Simulation summary

crystal  space group  lab value  method  E_f [eV atom⁻¹]
CaLaMnNbO6  P21  -  r²SCAN+U  -3.20
monoclinic Ca3Y2Sb4  #14  -  r²SCAN  -1.29
orthorhombic CoRhBi3  #65  -  LDA  0.02
YIr2O6  P-31m  -  r²SCAN  -1.66
orthorhombic BeBPO4F2  #43  -  r²SCAN0  -2.83
tetragonal Nd2Pd3Sb4  #115  -  r²SCAN+rVV10  -0.85
monoclinic Fe2Se3  #15  -  r²SCAN  -0.30
Ce2Fe6Be11  R-3m  -  r²SCAN  -0.01
monoclinic RbCeHgO3  #12  -  r²SCAN  -2.28
Co4Si3  P21  -  r²SCAN  -0.38
monoclinic MnGeSi2N5  #11  -  r²SCAN  -0.79
monoclinic CaNb2S6  #14  -  r²SCAN  -1.31
trigonal Rh3Ir2O7  #143  -  r²SCAN  -0.71
Ga3C  C2  -  r²SCAN  0.03
BeSnBi2  I4/mmm  -  r²SCAN+rVV10  0.38
tetragonal Li2SrF4  #82  -  r²SCAN+rVV10  -3.54
monoclinic La2CuNiO5  #13  -  r²SCAN+U  -2.50
orthorhombic NiSi2S5  #62  -  r²SCAN+rVV10  -0.54
rhombohedral Bi2Se3  #167  Bi2Se3 (tetradymite type, R-3m): formation enthalpy = -0.29 eV/atom (273 K)  r²SCAN+rVV10  -0.36
NiSnTe3  Pnma  -  r²SCAN+rVV10  -0.18
CaMgMo2N4  P63/mmc  -  r²SCAN  -1.05
monoclinic FeAlO3  #12  -  r²SCAN+U  -2.50
Ni2SiTe4  P-3m1  -  r²SCAN+rVV10  -0.22
rhombohedral Li2FeCuAs2  #160  -  r²SCAN  -0.35
monoclinic Ni6Zn5Al  #10  -  r²SCAN  -0.33
monoclinic Ba3IrO5  #15  -  r²SCAN  -2.29
Y6CrGe  P21/m  -  r²SCAN  -0.21
monoclinic Ni2Sc2O5  #14  -  r²SCAN+U  -2.69
orthorhombic ZrGe2N4  #62  -  r²SCAN  -0.68
hexagonal Os2Si  #194  -  r²SCAN  -0.02
cubic Be3As2  #206  -  r²SCAN  -0.14
orthorhombic Mn2V2O7  #43  -  r²SCAN+U  -2.31